r2SCAN predicts that the (11-20) surface of Sb4Te3 [R-3m] (10.8 Å film) has a surface energy of 0.4 J/m2. LDA gives the (001) surface of Tl2HgBr4 [C2/m] (14.8 Å film) (remark: doubtful: it includes the strain energy of another functional's geometry) a surface energy of 0.1 J/m2. PET-MAD-S 1.6 (machine-learned potential) gives the (11-20) surface of Sr2AuAl [R3m] (6.7 Å film) a surface energy of 0.7 J/m2. WC gives the (100) surface of YFeCrSi2 [I-4m2] (5.8 Å film) (remark: doubtful: it includes the strain energy of another functional's geometry) a surface energy of 2.3 J/m2. GAM predicts that a (110)-oriented HgGeSb$_2$ surface [I$\bar{4}$2d, no. 122] (9.0 Å film) has a surface energy of 0.3 J/m2. r2SCAN gives a (11$\bar{2}$0) slab of zirconium indium carbide (Zr$_6$InC) [R$\bar{3}$, no. 148] (4.3 Å film) a surface energy of 1.7 J/m2. r2SCAN gives the (100) surface of PtB [I4/mmm] (5.7 Å film) a surface energy of 2.1 J/m2. r2SCAN+rVV10 predicts that a (100)-oriented ordered Cd$_{0.5}$Zn$_{0.5}$O surface [Pna2$_1$, no. 33] (11.8 Å film) has a surface energy of 1.1 J/m2. MACE-MPA-0 (machine-learned potential) predicts that the (010) surface of CoCu4Al5 [C2/m] (8.0 Å film) has a surface energy of 1.4 J/m2. r2SCAN gives a (100)-oriented tetragonal hafnium(IV) oxide surface (7.1 Å film) (remark: doubtful: the cells may differ in a second way, such as a distortion that only some of them made, so their differences needn't come from the stated change) a surface energy of 1.3 J/m2. LAK predicts that the (110) surface of YbBr2 [Pbcn] (10.1 Å film) (remark: doubtful: it includes the strain energy of another functional's geometry) has a surface energy of 0.3 J/m2. r2SCAN gives the (100) surface of TaWMo [I4mm] (12.7 Å film) a surface energy of 3.9 J/m2. PET-OMAD-S (machine-learned potential) gives a (100) slab of tantalum ruthenium germanide (TaRu$_2$Ge) [I4/mmm, no. 139] (6.2 Å film) a surface energy of 2.2 J/m2. rev-vdW-DF2 predicts that the (11-20) surface of HfZrAsP [P-3m1] (9.2 Å film) (remark: doubtful: it includes the strain energy of another functional's geometry) has a surface energy of 1.9 J/m2. vdW-DF predicts that the (11-20) surface of corundum-type V2O3 [R-3c] (9.5 Å film) (remark: doubtful: it includes the strain energy of another functional's geometry) has a surface energy of 1.4 J/m2. MS2 gives the (001) surface of KBH4 [P42/nmc] (9.8 Å film) (remark: doubtful: it includes the strain energy of another functional's geometry) a surface energy of 0.1 J/m2. HSE06 predicts that a (110)-oriented intermetallic MgNb$_2$Ir$_3$ surface [P4/mmm, no. 123] (6.2 Å film) (remark: doubtful: it includes the strain energy of another functional's geometry) has a surface energy of 2.4 J/m2. HSE06 gives the (11-20) surface of V4AuCuC2 [P-6m2] (7.2 Å film) (remark: doubtful: it includes the strain energy of another functional's geometry) a surface energy of 2.7 J/m2. r2SCAN predicts that a (001) slab of aluminium orthovanadate (AlVO$_4$) [C2/m, no. 12] (12.1 Å film) has a surface energy of 0.6 J/m2. PET-MAD-S 1.6 (machine-learned potential) predicts that a (010)-oriented intermetallic MgGa surface [Cmcm, no. 63] (9.8 Å film) has a surface energy of 0.8 J/m2. r2SCAN predicts that the (11-20) surface of CaCu2As2 [P-3m1] (4.0 Å film) has a surface energy of 0.7 J/m2. LDA predicts that a (11$\bar{2}$0)-oriented ilmenite-type zinc tin trioxide surface (10.6 Å film) (remark: doubtful: it includes the strain energy of another functional's geometry) has a surface energy of 1.5 J/m2. HSE06 gives the (100) surface of Fe3Al2 [Fdd2] (8.6 Å film) (remark: doubtful: it includes the strain energy of another functional's geometry) a surface energy of 1.6 J/m2. r2SCAN+SOC predicts that a (100)-oriented intermetallic Ba$_2$SrAg surface [Pnma, no. 62] (8.5 Å film) has a surface energy of 0.4 J/m2.